Calculated properties

We ran r2SCAN+D3(BJ)-ATM on C4H6Cl10Ge4 (space group P-1) (+0.5% uniaxial strain along [010]) and found that its V/N is 20 Å³/atom.